## OH-terminated α-cristobalite SiO2(101) with 4.9 single Si-OH groups per nm², band of the O-H stretch of weakly hydrogen-bonded OH bonded to Si (the higher in wavenumber of 2 such; 2 modes per cell) at the reacting site before the step O-HfCl3* + glycol → O-HfCl2(OCH2CH2OH)* + HCl (earlier: HfCl4 binds at O-H and loses Cl as HCl), 1.6 nm² cell
r2SCAN+rVV10 results
remark: such values missed their lab check in r2SCAN+rVV10
harmonic wavenumber (intensity-weighted mean): 3781 cm-1
harmonic wavenumber with D in place of H: 2754 cm-1

## zincblende InP, H_i–S_P complex, charge 0, C3v symmetry, local vibrational mode: the highest of 4 found about its light atoms, mainly a stretch of In-H
r²SCAN results
remark: the structure may be metastable in r2SCAN; rough, as the stretch pulls hard on its neighbours
harmonic wavenumber: 1335 cm-1
harmonic wavenumber (64-site cell, one k-point): 1333 cm-1
harmonic wavenumber (D in place of the defect's H): 947 cm-1

## bare Ru(0001) surface, band of the skeletal bend at C bonded to two C and O (mixed with the Cu-O stretch of O bonded to C and Cu; the 3rd highest in wavenumber of 4 such; one mode per cell) at the reacting site after the step Cu(acac)2 → Cu(acac)* + acac*, 1.0 nm² cell
r2SCAN+rVV10 results
remark: such values missed their lab check in r2SCAN+rVV10; the product may have lower forms
harmonic wavenumber: 403 cm-1
harmonic wavenumber with D in place of H: 369 cm-1

## 4H-CSi, P_Si–N_C complex, 4H polytype, charge 0, Cs symmetry, local vibrational mode: the highest of 3, mostly of atoms other than the defect's P and N, in a phonon gap
RPBE at r2SCAN's lattice results
remark: its lab check passed, but had no case like this
harmonic wavenumber: 692 cm-1

## clean Si0.5Ge0.5(001)-2×1, band of the bend of SiH bonded to two Ge and Si (2 modes per cell) at the reacting site after the step Si2H6(g) → Si2H5* + H* (at the two atoms of one dimer (bare Si and bare Si)), 2.5 nm² cell
rev-vdW-DF2 results
remark: the product may have lower forms
harmonic wavenumber (intensity-weighted mean): 582 cm-1

## monoclinic O2Zr, Ca_Zr–C_O complex, charge +4, at a 3-fold site of O, C1 symmetry, local vibrational mode: the 3rd highest of 4, mostly of atoms other than the defect's C
r²SCAN results
remark: its lab check passed, but had no case like this
harmonic wavenumber: 1103 cm-1

## TiN(111) with a full layer of O on the sites of the next N layer and H on one O in three, band of the bend of OH bonded to three Ti (4 modes per cell) at the reacting site after the step O-H* + MoO2Cl2 → O-MoO2Cl* + HCl, 0.9 nm² cell
r2SCAN+rVV10 results
remark: such values missed their lab check in r2SCAN+rVV10; an idealized termination; the product may have lower forms
harmonic wavenumber (intensity-weighted mean): 774 cm-1
harmonic wavenumber with D in place of H: 582 cm-1

## rutile GeO2, Vac_O–N_O complex, charge +4, C1 but nearly Cs symmetry, local vibrational mode: the 2nd highest of 2, mainly a stretch of Ge-N
PBEsol at r2SCAN's lattice results
remark: its lab check passed, but had no case like this
harmonic wavenumber: 953 cm-1

## bare Si(100), with buckled dimers (p(2×2)), band of the symmetric N-C stretch of CH3 bonded to N (mixed with the rock of CH3 bonded to N; the higher in wavenumber of 2 such; 2 modes per cell) at the reacting site after the step HfCp(NMe2)3 → Hf(C5H5)(NMe2)2* + NMe2*, 1.2 nm² cell
rev-vdW-DF2 results
remark: the product may have lower forms
harmonic wavenumber (intensity-weighted mean): 947 cm-1

## rocksalt MgO, N_O–Li_Mg complex, charge +3, Cs symmetry, local vibrational mode: the highest of 3
r²SCAN results
remark: its lab check passed, but had no case like this
harmonic wavenumber: 1031 cm-1
harmonic wavenumber (¹⁵N in place of ¹⁴N at the defect's N): 1011 cm-1

## bare Cu(110) surface, band of the symmetric Cu-N stretch of N bonded to two C and two Cu (mixed with the motion of the slab's own bonds; one mode per cell) at the reacting site after the step SiMe3(NMe2) → SiMe3* + NMe2*, 1.1 nm² cell
rev-vdW-DF2 results
remark: such values missed their lab check in r2SCAN+rVV10; the product may have lower forms
harmonic wavenumber: 296 cm-1

## monoclinic HfO2 in P2_1/c, Ti_Hf–S_O complex, charge +4, at a 3-fold site of O, C1 symmetry, local vibrational mode: the 2nd highest of 2, mainly a stretch of O-S
PBEsol at r2SCAN's lattice results
remark: its lab check passed, but had no case like this; may lie within the host's longitudinal optical band
harmonic wavenumber: 839 cm-1